{"formula": "Ga2PtY2", "case": "(010)-oriented slab, about 8 Å thick, orientation given in the ordered crystal's axes, with aluminum in place of the outermost gallium", "xc": "hybrid DFT (HSE06)", "theoretical band gap [eV]": 0.00}
{"formula": "rhombohedral Sn2Cd2MgSe5(11-20) slab", "sg": "No. 160", "case": "film 8.1 angstroms in thickness", "xc": "DFT (PBEsol)", "theoretical band gap [eV]": 0.71}